Simulation summary

SnHfGe2 (R3m) by r2SCAN → energy of formation 0.21 eV/atom
trigonal InGaAlP₃ (P3m1) by PBEsol → energy of formation -0.37 eV/atom